Task: estimate the rev-vdW-DF2//r2SCAN+rVV10 result for the reaction Hf* + 4 F* + 3 Hhfac(g) → Hf vacancy + HfF(hfac)3(g) + 3 HF(g) at a top Hf atom (originally bonded to already come out onto the surface, 6.3 Å from its site, and has 6 F) on fluorinated m-HfO₂(-111), F areal density 18.3 × 10¹⁴ cm⁻² (in a rebuilt form of the surface, 1.31 nm² cell) (remark: r2SCAN+rVV10 missed its lab check on which materials etch; the surface has many rebuilt forms, and lower ones may exist; the surface is metastable, as it has a lower form).
Answer: overall reaction energy per atom removed 1.99 eV

Q: What does RPBE//r2SCAN+rVV10 give for the etch reaction InF3(s) + Hhfac(g) → InF2(hfac)(g) + HF(g) of InF₃ bulk (space group R-3c) (remark: only r2SCAN+rVV10 has a lab check's verdict)?
A: The overall reaction energy per atom removed is 1.46 eV.

Task: estimate the ωB97M-V//r2SCAN+rVV10 result for the reaction Pb* + 2 F* + Sn(acac)2(g) → Pb vacancy + PbF(acac)(g) + SnF(acac)(g) at a top Pb atom (originally bonded to 7 F) on β-PbF2(111) (1.35 nm² cell) (remark: r2SCAN+rVV10 missed its lab check on which materials etch; the vacancy's form may be peculiar to r2SCAN+rVV10).
Answer: overall reaction energy per atom removed 2.33 eV

Q: What does RPBE//r2SCAN+rVV10 give for the reaction Ti* + 4 F* + SiCl4(g) → Ti vacancy + TiF3Cl(g) + SiFCl3(g) at a top Ti atom (originally bonded to 4 O and 2 F) on fluorinated anatase TiO₂(101), with 10.3 F per nm² (1.16 nm² cell) (remark: r2SCAN+rVV10 missed its lab check on which materials etch)?
A: The overall reaction energy per atom removed is 0.96 eV.

Task: estimate the RPBE//r2SCAN+rVV10 result for the reaction Al* + 3 F* + 3 SiBr4(g) → Al vacancy + AlBr3(g) + 3 SiFBr3(g) at a top Al atom (originally bonded to 4 F and 2 O) on amorphous-phase AlOF (in a rebuilt form of the surface, 1.39 nm² cell) (remark: r2SCAN+rVV10 missed its lab check on which materials etch; one site of one small amorphous model).
Answer: overall reaction energy per atom removed 2.26 eV

Q: What does rev-vdW-DF2//r2SCAN+rVV10 give for the reaction Al* + 3 F* + Al(CH3)3(g) → AlF2(CH3)(g) + AlF(CH3)2(g) at the added Al atom (originally bonded to 5 F) on defective α-AlF₃(01-12) surface with one AlF₃ added as an ad-unit (1.92 nm² cell) (remark: r2SCAN+rVV10 missed its lab check on which materials etch)?
A: The overall reaction energy per atom removed is 2.42 eV.

Task: estimate the RPBE//r2SCAN+rVV10 result for the reaction Mg* + 2 Cl* + C2H6(g) → Mg vacancy + MgCl(C2H5)(g) + HCl(g) at a top Mg atom (originally bonded to 5 Cl) on MgCl2(10-14) (1.56 nm² cell) (remark: r2SCAN+rVV10 missed its lab check on which materials etch).
Answer: overall reaction energy per atom removed 4.23 eV

Task: estimate the r2SCAN+rVV10 result for the reaction Hf* + 4 Cl* + 4 HBr(g) → Hf vacancy + HfBr4(g) + 4 HCl(g) at a top Hf atom (originally bonded to 4 O and 3 Cl) on chlorinated monoclinic HfO2(-111), with 9.2 Cl per nm² (1.31 nm² cell) (remark: this method missed its lab check on which materials etch; includes the strain of a crowded layer; may include a rearrangement of the surface).
Answer: overall reaction energy per atom removed 1.51 eV

Task: estimate the ωB97M-V//r2SCAN+rVV10 result for the reaction Al* + 3 F* + 3 HCOOH(g) → Al vacancy + Al(HCOO)3(g) + 3 HF(g) at a top Al atom (originally bonded to 3 F and 3 O) on fluorinated α-Al₂O₃(0001), θ(F) = 10.2 nm⁻² (in a rebuilt form of the surface, 1.37 nm² cell) (remark: r2SCAN+rVV10 missed its lab check on which materials etch; the starting site has a lower form; the surface has many rebuilt forms, and lower ones may exist).
Answer: overall reaction energy per atom removed 4.39 eV

Q: What does HSE06-D3(BJ)//r2SCAN+rVV10 give for the etch reaction PdCl2(s) + TMEDA(g) → PdCl2(TMEDA)(g) (TMEDA = tetramethylethylenediamine) of PdCl₂ bulk (space group Pnnm) (remark: only r2SCAN+rVV10 has a lab check's verdict)?
A: The overall reaction energy per atom removed is -0.23 eV.

Task: estimate the rev-vdW-DF2//r2SCAN+rVV10 result for the reaction La* + 3 F* + 2 HNMe2(g) → La vacancy + LaF(NMe2)2(g) + 2 HF(g) at a top La atom (originally bonded to 9 F) on LaF₃(0001) (1.33 nm² cell) (remark: r2SCAN+rVV10 missed its lab check on which materials etch).
Answer: overall reaction energy per atom removed 8.27 eV

Q: What does r2SCAN+rVV10 give for the etch reaction 1/2 Ga2O3(s) + 3 Htfac(g) → Ga(tfac)3(g) + 1.5 H2O(g) (tfac = trifluoroacetylacetonate) of bulk Ga2O3 (space group C2/m)?
A: The overall reaction energy per atom removed is -0.21 eV.

Q: What does HSE06-D3(BJ)//r2SCAN+rVV10 give for the reaction Ni* + 2 Cl* + 2 iPrOH(g) → Ni vacancy + Ni(OiPr)2(g) + 2 HCl(g) at a top Ni atom (originally bonded to 5 Cl) on NiCl₂(10-14) (1.44 nm² cell) (remark: r2SCAN+rVV10 missed its lab check on which materials etch)?
A: The overall reaction energy per atom removed is 4.79 eV.

Q: What does ωB97M-V//r2SCAN+rVV10 give for the reaction La* + 3 Cl* + 2 iPrOH(g) → La vacancy + LaCl(OiPr)2(g) + 2 HCl(g) at a top La atom (originally bonded to 8 Cl) on LaCl₃(10-10) (1.96 nm² cell) (remark: r2SCAN+rVV10 missed its lab check on which materials etch)?
A: The overall reaction energy per atom removed is 6.44 eV.

Q: What does rev-vdW-DF2//r2SCAN+rVV10 give for the etch reaction MgO(s) + 2 HCl(g) + NH3(g) → MgCl2(NH3)(g) + H2O(g) of MgO bulk (space group Fm-3m) (remark: only r2SCAN+rVV10 has a lab check's verdict)?
A: The overall reaction energy per atom removed is 0.10 eV.

Q: What does HSE06-D3(BJ)//r2SCAN+rVV10 give for the reaction Y* + 3 F* + 3 Si(CH3)3(OCH3)(g) → Y vacancy + Y(OCH3)3(g) + 3 SiF(CH3)3(g) at a top Y atom (originally bonded to 8 F) on YF₃(010) (1.66 nm² cell) (remark: r2SCAN+rVV10 missed its lab check on which materials etch)?
A: The overall reaction energy per atom removed is 6.10 eV.

Q: What does r2SCAN+rVV10 give for the reaction Co* + 2 CH3COOH(g) → Co(CH3COO)2(g) + H2(g) at the added Co atom (originally bonded to 3 Co) on Co(0001) with an adatom (1.31 nm² cell) (remark: not checked against measurements; another spin state is close in energy)?
A: The overall reaction energy per atom removed is 0.31 eV.

Task: estimate the rev-vdW-DF2//r2SCAN+rVV10 result for the reaction Hf* + 4 F* + HBr(g) → Hf vacancy + HfF3Br(g) + HF(g) at a top Hf atom (originally bonded to 6 F) on amorphous-phase HfOF₂ (1.39 nm² cell) (remark: r2SCAN+rVV10 missed its lab check on which materials etch; one site of one small amorphous model).
Answer: overall reaction energy per atom removed 2.47 eV

Q: What does ωB97M-V//r2SCAN+rVV10 give for the reaction Zn* + 2 F* + 2 N2H4(g) → Zn vacancy + ZnF2(N2H4)2(g) at a top Zn atom (originally bonded to 4 F and 1 O) on fluorinated wurtzite ZnO (10-10) surface with an F coverage of 11.9 nm⁻² (1.34 nm² cell) (remark: not checked against measurements; the surface is metastable, as it has a lower form)?
A: The overall reaction energy per atom removed is 0.57 eV.

Task: estimate the HSE06-D3(BJ)//r2SCAN+rVV10 result for the etch reaction GaF3(s) + HNMe2(g) → GaF2(NMe2)(g) + HF(g) of bulk GaF3 (space group R-3c) (remark: only r2SCAN+rVV10 has a lab check's verdict).
Answer: overall reaction energy per atom removed 2.72 eV

Q: What does rev-vdW-DF2//r2SCAN+rVV10 give for the reaction Zn* + 2 Cl* + THF(g) → Zn vacancy + ZnCl2(THF)(g) at a top Zn atom (originally bonded to 4 Cl) on (100) facet of δ-ZnCl₂ (1.82 nm² cell) (remark: not checked against measurements)?
A: The overall reaction energy per atom removed is 1.53 eV.

Q: What does ωB97M-V//r2SCAN+rVV10 give for the etch reaction ZrF4(s) + 2 Hacac(g) → ZrF2(acac)2(g) + 2 HF(g) of ZrF₄ bulk (space group C2/c) (remark: only r2SCAN+rVV10 has a lab check's verdict)?
A: The overall reaction energy per atom removed is 2.02 eV.

Task: estimate the HSE06-D3(BJ)//r2SCAN+rVV10 result for the etch reaction CaF2(s) + Hacac(g) → CaF(acac)(g) + HF(g) of CaF₂ bulk (space group Fm-3m) (remark: only r2SCAN+rVV10 has a lab check's verdict).
Answer: overall reaction energy per atom removed 3.90 eV

Q: What does r2SCAN+rVV10 give for the etch reaction Cu(s) + 2 Htfac(g) → Cu(tfac)2(g) + H2(g) (tfac = trifluoroacetylacetonate) of bulk Cu (space group Fm-3m)?
A: The overall reaction energy per atom removed is 0.96 eV.

Q: What does r2SCAN+rVV10 give for the etch reaction SrF2(s) + H(Me2amd)(g) → SrF(Me2amd)(g) + HF(g) (Me2amd = N,N'-dimethylacetamidinate) of bulk SrF2 (space group Fm-3m)?
A: The overall reaction energy per atom removed is 5.03 eV.

Q: What does rev-vdW-DF2//r2SCAN+rVV10 give for the reaction Hf* + 4 F* + PMe3(g) → HfF4(PMe3)(g) at the added Hf atom (originally bonded to 6 F) on HfF4(100) with one added HfF4 unit (1.52 nm² cell) (remark: not checked against measurements)?
A: The overall reaction energy per atom removed is 0.54 eV.

Task: estimate the rev-vdW-DF2//r2SCAN+rVV10 result for the reaction In* + 3 F* + 2 HCl(g) → In vacancy + InFCl2(g) + 2 HF(g) at a top In atom (originally bonded to 3 O and 3 F) on F-covered bixbyite In₂O₃(111) with 3.4 F atoms per nm² (1.78 nm² cell) (remark: r2SCAN+rVV10 missed its lab check on which materials etch).
Answer: overall reaction energy per atom removed 4.33 eV

Task: estimate the rev-vdW-DF2//r2SCAN+rVV10 result for the reaction Cu* + 2 Cl* + CH3CN(g) → Cu vacancy + CuCl2(CH3CN)(g) at a top Cu atom (originally bonded to 4 Cl) on CuCl₂(001) (1.67 nm² cell) (remark: not checked against measurements; a lower magnetic state may exist; its electronic state is in doubt).
Answer: overall reaction energy per atom removed 2.06 eV

Q: What does RPBE//r2SCAN+rVV10 give for the etch reaction CuI(s) + CO(g) → CuI(CO)(g) of CuI bulk (space group F-43m) (remark: only r2SCAN+rVV10 has a lab check's verdict)?
A: The overall reaction energy per atom removed is -0.30 eV.

Q: What does r2SCAN+rVV10 give for the reaction Li* + F* + 2 NH3(g) → Li vacancy + LiF(NH3)2(g) at a top Li atom (originally bonded to 5 F) on LiF(100) (1.18 nm² cell) (remark: not checked against measurements)?
A: The overall reaction energy per atom removed is 2.52 eV.

Task: estimate the r2SCAN+rVV10 result for the reaction Zn* + 2 F* + Hhfac(g) → Zn vacancy + ZnF(hfac)(g) + HF(g) at a top Zn atom (originally bonded to 5 F) on ZnF₂(110) (1.65 nm² cell) (remark: this method missed its lab check on which materials etch).
Answer: overall reaction energy per atom removed 3.51 eV